{"compound": "amorphous HfO₂ surface with 6.7 F atoms per nm²", "system": "butanethiol adsorbed, simulation cell cross-section 1.19 nm²", "method": "r2SCAN+rVV10", "remark": "includes a rearrangement of the surface; one patch of a glass that a learned potential made; the slab has a lower form", "closest S···Hf contact, S of the molecule to Hf of the surface [Å]": 2.79, "sum of the Bader net atomic charges over the adsorbed molecule [e]": 0.13}